Simulation summary

With learned potential, on a structure that it relaxed and DFT didn't, we obtain for the tetragonal C1 Sn2 Y4 (0 0 1) surface in I4/mmm, tetragonal a N adsorption energy from a machine-learned potential (geometry optimized with that potential, not DFT) of -0.41 eV. Calculations on the tetragonal Ir1 Os1 P2 Sm1 (0 0 1) surface in P4/nmm, tetragonal with learned potential, on a structure that it relaxed and DFT didn't yield a N adsorption energy from a machine-learned potential (geometry optimized with that potential, not DFT) of -0.33 eV, an O adsorption energy from a machine-learned potential (geometry optimized with that potential, not DFT) of -1.38 eV and a ΔΔE_ads(N − O) with both relaxation and energies from a machine-learning interatomic potential and no DFT relaxation of 1.05 eV.